r2SCAN meta-GGA gives LiV3N4 in P63/mmc (remark: the magnetic order is undecided) a maximum local magnetic moment of 0.35 μB, a magnetic polarization J of 0.00 T, an abs(P(E_F)) of 0.00 % and a FM stabilisation energy against the most favourable competing order of -2 meV per magnetic atom.